1. HfO2 (space group Pca21), Y on Hf's site next to a vacancy of O, in its lowest form at each charge: HSE06 hybrid DFT (remark: the supercell may bias an open shell's anisotropy; not checked against measurements) lowest principal elastic dipole moment at charge 0 (positive sign: defect expands the lattice) 4.3 eV, intermediate eigenvalue of the elastic dipole tensor in charge state 0 (positive for lattice expansion) 5.0 eV, largest principal value of the elastic dipole tensor in charge state 0 (positive for lattice expansion) 8.0 eV
2. wurtzite ZnO(10-10) fluorinated to 11.9 F/nm², Cl atom (bonded to 2 Zn of the surface) of reacted AlCl3 (split into AlCl2 (on F and O) and Cl (on Zn)), adsorbed at an areal density of 0.75/nm²: PBEsol ΔSCF on r²SCAN+rVV10 geometries (remark: not checked against measurements; the surface is metastable, as it has a lower form; other products may be lower) ΔBE(Cl 2p3/2) vs. Cl bonded to Al in AlCl3(g) -0.97 eV
3. CaF2 (space group Fm-3m), interstitial F, net spin 0 μB at charge +1 and 1 μB at charge 0: HSE06 hybrid DFT (remark: the spin is unsure; may be a broken-symmetry spin state) (0/+1) level relative to the valence band maximum 0.77 eV, (0/+1) level's depth below the conduction band minimum 8.67 eV
4. initially bare amorphous InGaZnO4, after adsorbing 12.0 HCl per nm², 1.16 nm² cell: r²SCAN+rVV10 (remark: a rebuilt layer, which a real surface needn't reach; from a provisional projection; one patch of a glass that a learned potential made) average In-O back-bond ICOHP before surface modification (bonds that stay intact, surface In that receives 1 added Cl) -4.25 eV
5. the hcp Ru(0001) / Hf-terminated CuAl2-type Hf2Si(110) junction, listed from the bottom up, matched at 4:1 surface cells, strained by up to 2.3%, each crystal's close-packed rows turned from the last one's by 27°: r2SCAN meta-GGA (remark: an idealized interface; the two crystals' first layers interlock) interfacial layer separation between the bottom Ru and the top Hf2Si 0.40 Å
6. a single In adatom on Au(100): DFT (PBEsol) (remark: the same calculation in r2SCAN+rVV10 missed its lab check on metal adatoms) E_ads (vs. isolated atom, negative = bound) -3.531 eV
7. amorphous Ga-Zn mixed oxide with a molar Ga-to-Zn ratio of 1:2, Zn atom (bonded to 4 O; 3.15 Å from the defect) at an O vacancy (charge +2; the missing O was bonded to 1 Ga and 2 Zn; nearest metals Zn at 2.3 Å, Zn at 2.6 Å, Ga at 2.9 Å, Zn at 3.1 Å and Zn at 3.1 Å): LAK on r²SCAN geometries (remark: such values missed their lab check; a learned potential made the glass) ⁶⁷Zn quadrupole coupling constant (C_Q) 22.7 MHz
8. Cl interstitial in an amorphous In-Ga mixed oxide (In:Ga = 1:5 by moles of metal), at a site where it rests at charge -1 as a chloride ion, with Cl bonded to Ga at 2.51 Å, Fermi level at the conduction band minimum, against ½Cl2: HSE06 hybrid DFT (remark: a learned potential made the glass; not checked against measurements; one site in one model) defect formation energy, q = -1 -1.59 eV
9. protonolysis reaction ZrF4(g) + HBr(g) → ZrBrF3(g) + HF(g): ωB97M-V//ωB97X-D3(BJ) (remark: this method missed its lab check on transition metals' reaction enthalpies) ΔH of reaction at 298 K 27.5 kJ/mol, molar Gibbs energy change on reaction at 100 °C and a pressure of 1 bar 24.6 kJ/mol, molar Gibbs energy change on reaction at 200 °C and a pressure of 1 bar 24.0 kJ/mol, molar Gibbs energy change on reaction at 300 °C and a pressure of 1 bar 23.4 kJ/mol, molar Gibbs energy change on reaction at 400 °C and a pressure of 1 bar 22.8 kJ/mol
10. cubic yttrium oxide, complex of a Ge-on-Y substitution and a Si-on-Y substitution, charge -2, C1 symmetry, local vibrational mode: the highest of 3, mainly a stretch of O-Si: r2SCAN meta-GGA fraction of the mode's kinetic energy on one O atom 1.65 Å from the defect Si atom 0.54, kinetic energy distribution (KED) fraction for the Si atom in the defect 0.40, fraction of the mode's kinetic energy on one O atom 1.70 Å from the defect Si atom 0.02, tilt of the defect Si atom's oscillation direction away from ⟨100⟩ 11 °
11. HfZrO4 (space group Pc), C on O's site, on the O site with 2 Hf + 2 Zr neighbours at a mean 2.19 Å, net spin 1 μB at charge -1 and 0 μB at charge -2: HSE06 + one-dimensional multiphonon theory (remark: one charge is never the lowest (negative U); the host also self-traps holes; from an extrapolated curve; other routes probably dominate; such values missed their lab check badly, and real capture can be far faster) direct non-radiative multiphonon capture cross-section for holes at room temperature, defect initially in charge state -2 3.3e-23 cm², direct non-radiative multiphonon capture cross-section for holes at 150 K, defect initially in charge state -2 3e-24 cm², direct non-radiative multiphonon capture cross-section for holes at 450 K, defect initially in charge state -2 5.2e-22 cm², Cp (300 K, direct multiphonon capture, defect charge q = -2 before capture) 2.5e-16 cm³/s, apparent activation energy Eσ for hole capture at charge -2, from the cross-section near 300 K 0.15 eV
12. sapphire (alumina), C-on-O substitution, spin magnetic moments of 1 and 0 μB in charge states -1 and -2, respectively, metastable in charge state -1: DD-r²SCAN (remark: such barriers missed their lab check, and real ones can be far lower) classical barrier for electron capture at charge state -1 (configuration-coordinate diagram) 1.83 eV, electron capture barrier from Marcus theory (initial charge state -1) 1.78 eV
13. GaN (gallium nitride), complex of a B-on-Ga substitution and a Zn-on-Ga substitution, charge 0, spin 1/2, about C1 symmetry, nucleus: B with 3 N at 1.49 to 1.55 Å, part of the defect, 2.78 Å from the atom with the most spin: HSE06 hybrid DFT (remark: in a test radical the isotropic part was over 25% off the all-electron value) isotropic hyperfine parameter a for ¹¹B -0.87 MHz, A_dip(¹¹B) (A∥ = A_iso + 2A_dip) 0.64 MHz
14. IrAl3 (space group P6_3/mmc), self-supporting film (orientation (0001), thickness 0.77 nm), 6 atomic planes, both surfaces ending in Al 1.32 Å above the adjacent Al/Ir plane as cut, [1-100] transport direction, at 300 K: PBEsol + non-self-consistent spin-orbit coupling on rescaled r²SCAN geometries (remark: not checked against measurements; run without spin, though it may be magnetic) ballistic Landauer conductance per width 6.47 G₀/nm, G_ballistic/A 0.648 ×10¹⁵ S/m², bulk-normalized ballistic conductance per area 2.48, conductivity ratio σ/σ_bulk assuming equal, constant relaxation times 2.04
15. the reaction CO* → C* + O* on Al/Co-terminated CoAl(110) precovered with 6.6 CO per nm², 0.91 nm² cell: RPBE//rev-vdW-DF2 (remark: the layer rearranges into a higher form than its reference, and a lower one may exist; any barrier to entering the layer is left out) transition-state level on the energy profile, with the gas-phase reactant as zero 1.14 eV
16. amorphous In-Ga-Zn oxide (In:Ga:Zn = 10:1:1), O atom (bonded to 4 In; 3.42 Å from the defect) at interstitial H (charge -1; as H on metal; nearest metals In at 1.9 Å, In at 2.0 Å, Zn at 2.5 Å, In at 3.0 Å and In at 3.6 Å): LAK on r²SCAN geometries (remark: such values missed their lab check; a learned potential made the glass; usually not the lowest form at this charge; the sign means little, as η is near 1) NQCC C_Q for ¹⁷O 2.52 MHz